| compound | case | functional | remark | wire-grid extinction ratio at 365 nm [dB] | wire-grid transmittance at 365 nm [%] | film's refractive index n at 365 nm | film's extinction coefficient k at 365 nm |
|---|---|---|---|---|---|---|---|
| CdI2-type TiTe2 | gap: HSE06, wavelength: 365, period: 100, width: 30, height: 150 | an index that was given by hand | with an index that was given by hand | 40.1 | 63 | 3.29 | 2.80 |